## orthorhombic SrRu2C2 (space group Fddd, No. 70)
r²SCAN results
reflectance at a wavelength of 450 nm: 47 %
reflectance at a wavelength of 550 nm: 47 %
reflectance at a wavelength of 633 nm: 48 %
reflectance at a wavelength of 650 nm: 48 %

## monoclinic Hf2Mo2C3 (space group C2/m, No. 12)
r²SCAN results
reflectance at a wavelength of 450 nm: 47 %
reflectance at a wavelength of 550 nm: 50 %
reflectance at a wavelength of 633 nm: 48 %
reflectance at a wavelength of 650 nm: 48 %